DFT results

Crystal	Space group	Functional	Remark	Result
Sb3AsN12	R3m	r2SCAN+rVV10	doubtful	mean electron mass 0.52 m_e
Hg₂Pb₂Se₃Te	P3m1, #156	HSE06 hybrid DFT	-	computed smallest direct gap 0.444 eV